| compound | symmetry | method | remark | result |
|---|---|---|---|---|
| OsS2Br12 | C2/m | rVV10 | - | formation energy from the elements -0.38 eV atom⁻¹ |
| VN4 | P-1 | PBEsol+DMFT | not the ground state | largest long-lived d-shell local moment in the paramagnetic state 2.534 μB; largest equal-time local magnetic moment of any d shell 2.791 μB |